{"compound": "AlH3(N(CH3)3) adsorbed on Al-terminated θ-CuAl2(001) precovered with 1.1 dmap per nm²", "system": "1.83 nm² cell, dmap: 1-dimethylamino-2-propoxide", "method": "rev-vdW-DF2", "remark": "this method missed its lab check on clean surfaces; the surface itself rearranges", "energy of adsorption (negative = exothermic) [eV]": -1.61}
{"compound": "IrO₃* on Ir(211)", "method": "optB88-vdW//rev-vdW-DF2", "remark": "the same calculation in rev-vdW-DF2 missed its lab check", "energy of adsorption (negative = exothermic) [eV]": -4.38, "formation energy with Ir(s), H₂O(g) and H₂(g) as reference states [eV]": 1.92}
{"compound": "SiHCl₃ adsorbate on a Si/Ti-terminated (131) slab of C54-type TiSi₂ (bulk axes a < b < c)", "method": "rev-vdW-DF2", "remark": "this method missed its lab check", "energy of adsorption (negative = exothermic) [eV]": -0.97, "formation energy relative to HCl(g), SiH₄(g) and H₂(g) [eV]": -3.39}
{"compound": "NH₂ on chlorinated monoclinic HfO₂(1̄11) with 2.3 singly coordinated (terminal) and 6.9 bridging Cl per nm²", "system": "coverage 0.76 per nm², intact", "method": "RPBE-D3//r2SCAN+rVV10", "remark": "not checked against measurements", "adsorption energy, defined as E(adsorbate/surface) − E(surface) − E(free adsorbate) [eV]": -0.65}
{"compound": "pyridine adsorbed on bare Si0.5Ge0.5(100), with buckled dimers (p(2×2))", "system": "coverage 0.82 per nm², intact", "method": "rev-vdW-DF2//r2SCAN+rVV10", "remark": "the same calculation in r2SCAN+rVV10 missed its lab check; one random arrangement of the alloy", "adsorption energy, defined as E(adsorbate/surface) − E(surface) − E(free adsorbate) [eV]": -1.71}
{"compound": "TiCl4 adsorbed on bare bixbyite Y2O3(111)", "system": "coverage 0.52 per nm², intact", "method": "HSE06-D3//r2SCAN+rVV10", "remark": "not checked against measurements; at best metastable, as a reacted form is lower in r2SCAN+rVV10", "adsorption energy, defined as E(adsorbate/surface) − E(surface) − E(free adsorbate) [eV]": -4.02}
{"compound": "Ru(tmm)(CO)3 adsorbed on Ru(0001) precovered with 10.1 H per nm²", "system": "1.59 nm² cell, tmm: trimethylenemethane", "method": "r2SCAN+rVV10//rev-vdW-DF2", "remark": "the same calculation in rev-vdW-DF2 missed its lab check on clean surfaces; an adsorbed state may be short-lived; the search may have missed a lower arrangement of the layer", "energy of adsorption (negative = exothermic) [eV]": -3.25, "ΔΔE_ads vs. clean surface (positive = weaker binding) [eV]": 0.75}
{"compound": "Hf(OtBu)4 adsorbed on W(110), with half a layer of O in threefold hollows (2×1)", "system": "coverage 0.59 per nm², intact", "method": "rev-vdW-DF2", "remark": "not checked against measurements; at best metastable, as a reacted form is lower in r2SCAN+rVV10", "adsorption energy, defined as E(adsorbate/surface) − E(surface) − E(free adsorbate) [eV]": -0.89}
{"compound": "HCOOH on amorphous SiO₂ with 4.1 OH/nm²", "system": "coverage 0.69 per nm², intact", "method": "ωB97M-V//r2SCAN+rVV10", "remark": "the same calculation in r2SCAN+rVV10 missed its lab check; one small patch, and a learned potential made the glass; the surface is metastable, as it has a lower form", "adsorption energy, defined as E(adsorbate/surface) − E(surface) − E(free adsorbate) [eV]": -0.86}
{"compound": "ZnEt2 adsorbed on bare α-Al2O3(0001)", "system": "coverage 0.73 per nm², intact", "method": "RPA+rSE@PBEsol//r2SCAN+rVV10", "remark": "not checked against measurements; at best metastable, as a reacted form is lower in r2SCAN+rVV10", "adsorption energy, defined as E(adsorbate/surface) − E(surface) − E(free adsorbate) [eV]": -2.09}
{"compound": "tricarbonyl(2,3-dimethylbutadiene)ruthenium adsorbed on Si(100)-(2×1), with one H on each dimer atom", "system": "coverage 0.85 per nm², intact", "method": "HSE06-D3//r2SCAN+rVV10", "remark": "not checked against measurements", "adsorption energy, defined as E(adsorbate/surface) − E(surface) − E(free adsorbate) [eV]": -0.68}
{"compound": "W(CO)6 adsorbed on chlorinated rutile TiO2(110), with 2.6 terminal Cl and 2.6 bridging Cl per nm²", "system": "coverage 0.87 per nm², intact", "method": "RPBE-D3//r2SCAN+rVV10", "remark": "not checked against measurements; depends on the slab's thickness", "adsorption energy, defined as E(adsorbate/surface) − E(surface) − E(free adsorbate) [eV]": -0.66}
{"compound": "SiMe3(NMe2) adsorbed on fluorinated bixbyite In2O3(111), with 3.4 bridging F per nm²", "system": "coverage 0.56 per nm², intact", "method": "HSE06-D3//r2SCAN+rVV10", "remark": "not checked against measurements", "adsorption energy, defined as E(adsorbate/surface) − E(surface) − E(free adsorbate) [eV]": -1.37}
{"compound": "SiMe3(NHSiMe3) adsorbed on fluorinated monoclinic ZrO2(-111), with 18.0 F per nm²", "system": "coverage 0.75 per nm², intact", "method": "ωB97M-V//r2SCAN+rVV10", "remark": "not checked against measurements; the surface is metastable, as it has a lower form; a bond of the surface opens", "adsorption energy, defined as E(adsorbate/surface) − E(surface) − E(free adsorbate) [eV]": -0.93}
{"compound": "Hacac adsorbed on Si-terminated CoSi2(111)", "system": "Hacac: acetylacetone (enol)", "method": "optB88-vdW//rev-vdW-DF2", "remark": "the same calculation in rev-vdW-DF2 missed its lab check", "energy of adsorption (negative = exothermic) [eV]": -0.87, "formation energy relative to CH₄(g), H₂O(g) and H₂(g) [eV]": 4.36}
{"compound": "adsorbed H on the (2×1)-reconstructed Ge(100) surface with each dimer atom capped by one Cl", "system": "coverage 0.78 per nm²", "method": "r2SCAN+rVV10", "remark": "not checked against measurements; distant slab atoms move, so it may depend on the cell's size; a bond of the surface opens", "adsorption energy, defined as E(adsorbate/surface) − E(surface) − E(free adsorbate) [eV]": -1.46, "ΔE_ads relative to ½ H₂(g) [eV]": 0.88}